* vapor-phase conversion of RhCl3 and Ga(CH3)3 into Rh(CH3)Cl2 and Ga(CH3)2Cl by exchange of ligands: ωB97X-D3(BJ) bond distance d(Ga–C) (reactant 2, reacting bond) 1.97 Å, Mayer bond index for the Ga-C bond that reacts in the second reactant 1.03, q_Hirshfeld(Ga) in reactant 2 0.52 e
* vapor-phase conversion of Ga(C2H5)(CH3)2 and Zn(C2H5)2 into Ga(C2H5)2(CH3) and Zn(C2H5)(CH3) by exchange of ligands: ωB97X-D3(BJ) Ga-C bond length in the first product (bond formed by the reaction) 1.98 Å, Mayer bond order of the new Ga-C bond in the first product 1.00, Ga Hirshfeld charge (first product) 0.51 e, newly formed Zn–C bond distance in product 2 1.94 Å, BO_Mayer(Zn–C) of the new bond in product 2 1.01, Hirshfeld charge on Zn in the second product 0.48 e